Simulation summary

We ran PET-MAD-S 1.6 (machine-learned potential) on cubic Y₄P₂S₃ in P4̄3m and found that its ΔE_f is -1.62 eV atom⁻¹.

When Sc2Ge2S5 in P-3m1 is calculated with LDA (remark: doubtful: it includes the strain energy of another functional's geometry), the ΔE_f is -1.25 eV atom⁻¹.

We ran vdW-DF-C09 on a sheet of NbWS3Se in C2/m (1 layer) (remark: doubtful: it includes the strain energy of another functional's geometry) and found that its ΔE_f is -0.98 eV atom⁻¹.

We ran PBEsol on rhombohedral Hf₃S₅Se in R3 (remark: doubtful: it includes the strain energy of another functional's geometry) and found that its ΔE_f is -1.56 eV atom⁻¹.

We ran PW91 on 3R-CuRhO₂ and found that its ΔE_f is -0.67 eV atom⁻¹.

We ran r2SCAN on Be2Pb2As3P in R3m and found that its ΔE_f is 0.00 eV atom⁻¹.

When a free-standing 2D crystal of monoclinic HfZrS₂Te₂ in Pm (1 monolayer) is calculated with PBE+D3(BJ), the ΔE_f is -1.15 eV atom⁻¹.

When paraelectric CsH₂PO₄ is calculated with MACE-MPA-0 (machine-learned potential), the ΔE_f is -2.01 eV atom⁻¹. In the lab, it shows a formation enthalpy of -374 kcal/mol (298 K).